First-principles data

LAK ΔSCF on r2SCAN geometries predicts that a random atom in amorphous InGaZnO4 of low density (5.53 g/cm³) (defect-free) (remark: not checked against measurements; a learned potential made the glass) has a core-level Ga 2p binding-energy shift (relative to its element's mean in the defect-free film, mean over 16 sites) of 0.01 eV, a core-level Ga 2p binding-energy shift (relative to its element's mean in the defect-free film, lowest of 16 sites) of -0.71 eV, a core-level Ga 2p binding-energy shift (relative to its element's mean in the defect-free film, highest of 16 sites) of 0.52 eV, a scatter (1σ) of the core-level Ga 2p binding-energy shift (over 16 sites) of 0.31 eV, a core-level Ga 2p binding-energy shift (relative to its element's mean in the defect-free film, mean over the 13 sites where it's bonded to 4 O) of 0.00 eV and a core-level Ga 2p binding-energy shift (relative to its element's mean in the defect-free film, mean over the 3 sites where it's bonded to 5 O) of 0.05 eV.